At the rev-vdW-DF2 level, a neutral Bi vacancy in GeBiSbTe4 (space group R3m) (28-atom cell) shows a mean outward shift of the defect site's first shell of neighbours of -0.065 Å and a largest shift of a host atom of 0.307 Å.
According to r²SCAN, the neutral point defect V$_{\mathrm{In}}$ (site 2 of 3) in In$_{3}$Ga$_{2}$As$_{5}$ (space group No. 8) (30-atom simulation cell) has a mean outward shift of the defect site's first shell of neighbours of -0.341 Å and a largest shift of a host atom of 0.347 Å.
According to GGA-PBE, the neutral point defect V$_{\mathrm{O}}$ (site 4 of 4) in Ba$_{3}$TaTi$_{2}$O$_{9}$ (space group No. 123) (30-atom simulation cell) has a mean outward shift of the defect site's first shell of neighbours of 0.189 Å and a largest shift of a host atom of 0.189 Å.
According to GGA-PBE, a neutral Si-on-Co antisite (site 2 of 2) in Co3NiSi8 (space group Cmmm) (24-atom cell) has a mean outward shift of the defect site's first shell of neighbours of 0.126 Å and a largest shift of a host atom of 0.128 Å.